{"compound": "Ce3Ni2Si8", "space_group": "Cmmm", "method": "r²SCAN", "magnetic moment [Bohr magnetons per atom]": 0.00}
{"compound": "CeOs2Si2", "space_group": "I4/mmm, #139", "method": "r²SCAN", "magnetic moment [Bohr magnetons per atom]": 0.20}
{"compound": "Na3NpSb3Se8", "space_group": "R-3m, #166", "method": "r²SCAN+rVV10", "magnetic moment [Bohr magnetons per atom]": 0.00}
{"compound": "SrYNiTe3", "space_group": "C2/m, #12", "method": "r²SCAN+rVV10", "magnetic moment [Bohr magnetons per atom]": 0.00}